HSE06 gives a (100)-oriented Nb3MoCN2 surface in Immm, orthorhombic (8.7 Å thick) (remark: doubtful: it includes the strain energy of another functional's geometry) a surface formation energy of 1.79 J/m².
HISS predicts that a (100)-oriented barium cobaltate surface in Cmcm, orthorhombic (8.5 Å thick) (remark: doubtful: it includes the strain energy of another functional's geometry) has a surface formation energy of 0.69 J/m².
r²SCAN predicts that the (001) surface of MnPd10 in C2/m (5.9 Å film) (remark: doubtful) has a surface formation energy of 1.83 J/m².
MS1 predicts that the (010) surface of HfTiNi2 in P21/m (4.0 Å film) (remark: doubtful: it includes the strain energy of another functional's geometry) has a surface formation energy of 2.18 J/m².